B1 magnesium oxide, ε = +2% along [001], all other strain components zero
functional: LAK
strain energy: 3.049 meV per atom
axial stress under uniaxial loading (tensile positive): 5.554 GPa

GdScO2 (R-3m), at 8 GPa
functional: HSE06
calculated Eg: 0.00 eV

RbCsNa2SeS (Imm2)
functional: HSE06
average volume per atom: 31.0 Å³/atom

InAl5P6 (C222)
functional: PET-OMAD-S (machine-learned potential)
Voigt–Reuss–Hill shear modulus: 39.64 GPa
Young's modulus (Voigt–Reuss–Hill average): 102.0 GPa
Poisson's ratio from the Hill-averaged bulk and shear moduli: 0.287
Vickers hardness (empirical model): 5.985 GPa
speed of sound (longitudinal, polycrystalline): 6.827 km/s
transverse sound velocity vt of the polycrystalline aggregate: 3.733 km/s

BiSbTe2Cl2 (Pm)
functional: GLLB-SC
CBM effective mass: 0.22 m0

CdPbSeTe (P3m1)
functional: r2SCAN+D3(BJ)
calculated density: 6.459 g/cc
average nearest-neighbor distance: 2.804 Å
a-axis length: 4.363 Å
unit-cell edge length c: 16.41 Å
mean distance between the Pb site and its first-shell neighbors: 2.937 Å

WRh2Al (P4/mmm)
functional: PBEsol
density of states within about 0.2 eV of the Fermi energy: 0.306 states/eV per atom
Fermi velocity averaged over the Fermi surface: 6.065 10⁵ m/s
Voigt–Reuss–Hill shear modulus: 148.9 GPa
Young's modulus (Voigt–Reuss–Hill average): 375.8 GPa
elastic stiffness c11: 509.2 GPa
elastic stiffness c12: 109.0 GPa

tin disulfide (SnS2) (R-3m), under biaxial strain of +1.6% in the (0001) plane
functional: r2SCAN+D3(BJ)
a-axis length: 3.718 Å
unit-cell edge length c: 52.93 Å
calculated density: 4.312 g/cc
average nearest-neighbor distance: 2.585 Å
minimum first-shell distance around Sn: 2.585 Å
maximum distance from Sn to its first-shell neighbors: 2.586 Å
experimental value: unstrained SnS2 (hexagonal, P-3m1): density 4.5 g/cm³; unstrained SnS2 (rhombohedral R-3m): a = 3.64, c = 53 Å